- hydroxylated α-cristobalite SiO₂(101) (single silanols, 4.9 OH/nm²), band of the bend of OH bonded to Si (the higher in wavenumber of 2 such; one mode per cell) at the reacting site before the step O-Ru(C5H5)* + HCOOH → O-Ru(O2CH)* + CpH (earlier: RuCp2 binds at O-H and loses Cp as CpH), 1.6 nm² cell: rev-vdW-DF2 (remark: such values missed their lab check in r2SCAN+rVV10) harmonic vibrational frequency 1037 cm^-1